otherwise hydrogen-covered, 2×1-reconstructed (001) surface of silicon, reaction GeH3Cl(g) → GeH3* + Cl* (dissociative adsorption) at the two atoms of one dimer (bare Si and bare Si), 2.36 nm² cell
functional: r²SCAN+rVV10
TS bond length of the new Ge-Si bond: 3.22 angstrom
TS bond length of the new Cl-Si bond: 2.30 angstrom
TS bond length of the scissile Ge-Cl bond: 2.36 angstrom

bcc Mo(110)/F/bcc Mo(110) junction with 3.6 F atoms per nm², listed from the bottom up, close-packed rows parallel
functional: LAK + Landauer transport
remark: the same calculation in r2SCAN missed its lab check on sharp joins of pure metals; an idealized interface
ASR (area-specific resistance): 0.409 fΩ m²
mean reflection coefficient for electrons: 31.4 %
area-normalized Landauer conductance: 0.7665 ×10¹⁵ S/m²

fluorinated alpha-Al₂O₃(0001), 15.3 F/nm², reaction Al* + F* + Hacac(g) → Al(acac)* + HF(g) at a top Al atom (originally bonded to 3 O and 3 F), 1.37 nm² cell
functional: RPBE//r²SCAN+rVV10
remark: not checked against measurements
ligand uptake energy (negative = exothermic): 2.43 eV

a-SiO₂ (4.1 OH/nm²), Hf(NO3)4 adsorbed on a full inhibitor layer of (dimethylamino)trimethylsilane (bound by SiMe3(NMe2) + H* → SiC3H9* + C2H7N; 2.8 per nm²), less one molecule per cell,, 1.45 nm² cell
functional: r²SCAN+rVV10
remark: one patch of a glass that a learned potential made; the slab has a lower form
d(O_ads–H_surf), shortest: 2.12 angstrom
d(Hf_ads–O_surf), shortest: 2.32 angstrom
vertical position of the precursor's Hf atom relative to the topmost non-hydrogen atom of the unperturbed layer, positive above: 0.3 angstrom
net QTAIM (Bader) charge of the adsorbed species: -0.12 e

Ca2Pd2Cd (Immm), r2SCAN structure, axes a < b < c
functional: r²SCAN + Boltzmann transport with a constant mean free path
remark: not checked against measurements
Δρ_⊥/ρ_0 (orbital, averaged over three axes, Bλ = 100 T·nm): 1.3 %
Δρ_⊥/ρ_0 (orbital, averaged over three axes, Bλ = 1000 T·nm): 32 %
orbital LMR at B × MFP = 100 T nm (mean of three axes): 0.66 %
orbital LMR at B × MFP = 1000 T nm (mean of three axes): 12 %

bare Co(0001) substrate, ordered monolayer of the phosphonic acid C11H25O4P (R-PO(OH)2 → RPO3H* + ½ H2, R = 11-hydroxyundecyl), 4.76 molecules per nm², 1 per cell
functional: optB88-vdW on rev-vdW-DF2 geometries
remark: not checked against measurements
reaction energy per molecule relative to the uncoated surface and gas-phase molecules (negative = favorable): -3.13 eV

Ir (iridium) (Fm3̄m), in tension along [221], other stresses relaxed
functional: DFT (PBEsol)
remark: past the first instability in r2SCAN
true tensile stress at 7.5% strain: 33.4 GPa
true tensile stress at 8.8% strain: 35.4 GPa
true tensile stress at 10% strain: 36.6 GPa
true tensile stress at 10.6% strain: 36.7 GPa
true tensile stress at 11.2% strain: 36.6 GPa
true tensile stress at 11.9% strain: 35.8 GPa

a-HfO₂ (6.7 OH/nm²), reaction OH* + Si(nBu)(OH)3 → C4H11O3Si* + H2O (Si(nBu)(OH)3 = butyltrihydroxysilane), 1.19 nm² cell, gas at 10 Pa
functional: transition-state theory on ωB97M-V//r²SCAN+rVV10
remark: not checked against measurements; one patch of a glass that a learned potential made; with estimated vibrations
E_a,des of the gaseous product at 250 °C (Arrhenius): 1.07 eV
250 °C desorption rate constant of the gaseous product, as log10(k/s⁻¹): 6.2

sixth transition state in the aqueous cleavage of the Si-N bond of SiH(NH2)2-NHSiH3 (a cluster model of hydrogen-rich nitride or polysilazane) by acid hydrolysis with H3O⁺, 3 further explicit waters, etchant at 1 mol/L, associative path; at this point: Si-N breaks
functional: ωB97M-V/SMD//B3LYP-D4
Wiberg bond index of the Si–N bond to the leaving group: 0.13
central Si atomic charge (IAO): 1.56 e
IAO charge on the leaving N: -1.00 e

Al (aluminium) (Fm3̄m), Ir_Al at the unstable stacking fault along the 1/6[112̄] slip path on (111)
functional: PBEsol on r²SCAN geometries
remark: not checked against measurements
E_seg at the site nearest the fault plane, negative for binding: 0.051 eV
minimum segregation energy among sites near the fault, negative if attractive: -0.056 eV

pair of neutral La and Lu atoms in vacuum, lowest electronic state found, positive if the Lu end is positive
functional: scalar-relativistic r²SCAN
permanent dipole moment (PDM) at R = 1.5 Å: -1.44 D
permanent dipole moment (PDM) at R = 1.6 Å: -1.35 D
permanent dipole moment (PDM) at R = 1.8 Å: -1.36 D
permanent dipole moment (PDM) at R = 2 Å: -1.06 D
permanent dipole moment (PDM) at R = 2.2 Å: -2.27 D
permanent dipole moment (PDM) at R = 2.4 Å: -3.76 D

*SiH → *H + *Si on Rh(211), Si precoverage 20.6 atoms/nm², 1.07 nm² cell
functional: rev-vdW-DF2
remark: not checked against measurements; the surface itself rearranges; the layer rearranges into a lower form than its reference; an adsorbed state may be short-lived; the layer has a lower arrangement that the search missed
reaction energy with each species adsorbed separately: 0.21 eV

amorphous InGaZnO4, Ga atom (bonded to 4 O; to 5 O without the defect; 2.24 Å from the defect) at an O vacancy (charge +2; the missing O was bonded to 3 In and 1 Ga; nearest metals In at 2.2 Å, Ga at 2.2 Å, In at 2.4 Å, In at 2.9 Å and Zn at 3.5 Å)
functional: r2SCAN meta-GGA
remark: such values missed their lab check; a learned potential made the glass
NQCC C_Q for Ga-71: 7.3 MHz
η (EFG): 0.86

rock-salt yttrium monosulphide (Fm3̄m), r2SCAN structure
functional: HSE06 + Boltzmann transport with a constant mean free path
remark: the same calculation in r2SCAN missed its lab check
normal Hall coefficient at 295 K (low field, negative for n-type conduction): -2.08 ×10⁻¹⁰ m³/C

β-Si3N4(10-10) with 4.5 NH2 and 4.5 NH per nm², etch step (*N)3Si(NH2) + HF(g) → (*N)3SiF + NH3(g) (HF replacing NH2), 1.32 nm² cell
functional: r²SCAN+rVV10
remark: this method missed its lab check on barriers; a higher saddle may lie on the way; the saddle covers only a later part of the step
intrinsic activation barrier (referenced to the adsorbed reactants): 1.08 eV
transition state energy E_TS referenced to the free reactants: 0.20 eV

an isolated pair of neutral Ca and Mo atoms, lowest electronic state found, spin-unrestricted
functional: scalar-relativistic MP2
remark: less sure, as one determinant describes the pair poorly; unlike r2SCAN's
2M_S at R = 2.2 Å: 6